Formula	Space group	System	Method	Remark	Spin-up minus spin-down electron count in the atom's Voronoi cell [electrons]
monoclinic HfO2	P21/c	Lu on Hf's site next to Y on Hf's site, charge -1, spin 1/2, about C1 symmetry, nucleus: Hf with 7 O at 2.04 to 2.26 Å, 3.91 Å from the atom with the most spin	PBEsol on HSE06 geometries	this charge is never the stable one	-0.001
4H-carborundum	-	B substituting for Si complexed with Mg substituting for Si (B(Si)–Mg(Si)), 4H polytype, charge +1, spin 1, on the quasi-cubic site of Si and the quasi-cubic site of Si, about C1 symmetry, nucleus: Mg with 4 C at 2.15 to 2.29 Å, part of the defect, 2.15 Å from the atom with the most spin	r2SCAN on HSE06 geometries	-	0.084